LaPd3 in I4/mmm by r²SCAN -> net magnetization 0.00 μ_B/atom
RhCoLi$_{2}$S$_{4}$ in P$\bar{3}$m1 by HSE06 -> calculated energy band gap 1.74 eV
rocksalt indium monoselenide in Fm$\bar{3}$m by PBEsol -> minimum eigenvalue of the electron-phonon resistivity tensor ρ$_{e}$-ph at 300 K 36.22 μΩ-cm, ρ$_{max}$/ρ$_{min}$ over crystal directions 1.00, electron-phonon resistivity at 77 K in the Ziman approximation 7.90 μΩ-cm, phonon-limited temperature coefficient of resistivity α (300 K) 0.34 % per K, Drude scattering time τ at 300 K 2.9 fs, unscreened plasma energy ħω_p calculated with the PBEsol functional 6.79 eV
Ti$_{3}$B$_{4}$ in Immm by r²SCAN -> calculated energy band gap 0.00 eV
SnRhLi$_{2}$ in F$\bar{4}$3m by linear response in PBEsol -> λ$_{ep}$ 0.37
GaRh$_{3}$Y$_{2}$ in R$\bar{3}$m by r²SCAN -> formation energy from the elements -0.90 eV/atom
Ti$_{2}$Sc$_{2}$Si$_{2}$H in I4/mmm by r2SCAN+rVV10 -> net magnetization 0.18 μ_B/atom
KBe2P2 in I4/mmm by r²SCAN -> formation energy from the elements -0.45 eV/atom
TiSiS$_{4}$ in C2/m by r2SCAN+rVV10 -> frequency of the softest optical mode at the Brillouin-zone center 76 cm⁻¹, wavenumber of the highest vibrational mode at the Brillouin zone center with TO–LO splitting 582 cm⁻¹
RhGeAs in Pmn21 by HSE06 -> V/N 16.6 Å³ per atom
SrLiP in P4/nmm by r2SCAN+rVV10 -> mass density 3.23 g cm⁻³, energy above the convex hull of competing phases -67 meV per atom, atomisation energy per atom 3.53 eV/atom
GaPN$_{2}$ in P2$_{1}$ by HSE06 -> net magnetization 0.00 μ_B/atom
NaLuHg2O4 in Pmma by r²SCAN -> formation energy from the elements -1.74 eV/atom
KI5O12 in C2 by r²SCAN -> net magnetization 0.00 μ_B/atom
Au$_{4}$Mg$_{2}$Ca in I4/mmm by r²SCAN -> formation energy from the elements -0.67 eV/atom
Nb$_{5}$B$_{3}$C in Cmcm by PBEsol -> average linear CTE at 300 K from full quasi-harmonic PBEsol calculations 5.0 ×10⁻⁶ K⁻¹, proportion of the expansion from γ > 0 modes offset by γ < 0 modes at 300 K in PBEsol 0.0 %
potassium pentafluorodistannate(II) (KSn$_{2}$F$_{5}$) in P$\bar{1}$ by HSE06 -> calculated energy band gap 4.09 eV
calcite-type gallium borate by HSE06 -> calculated energy band gap 6.24 eV
Tl$_{4}$Sn$_{2}$SiO$_{11}$P$_{2}$ in P2$_{1}$ by r2SCAN+rVV10 -> energy above the convex hull of competing phases 42 meV per atom
VNa$_{3}$O$_{2}$F$_{4}$ in P1, nonmagnetic calculation by r2SCAN+rVV10 -> calculated direct band gap 2.92 eV
Nb2CN in R-3m by r²SCAN -> α$_{sol}$ (flat surface) 34 %, plasmonic figure of merit −ε′/ε″ at 800 nm 0.17, R(800 nm) 69 %, light transmittance τ$_{v}$ of a layer of thickness 10 nm under daylight illumination 23 %, polarization-dependent reflectance difference (800 nm) 13 points, principal plasma energy ratio ħω_p,mid/ħω_p,max 1
Al$_{4}$Sb$_{2}$O$_{9}$ in Pbam by r²SCAN -> V/N 11.7 Å³ per atom
Na4PbSb2 in R-3m by HSE06 -> calculated direct band gap 0.98 eV
Ga$_{2}$PdLu in Cmcm by r²SCAN -> mass density 9.91 g cm⁻³, energy above the convex hull of competing phases -33 meV per atom, atomisation energy per atom 4.34 eV/atom, total DOS at the Fermi energy 0.34 per eV per atom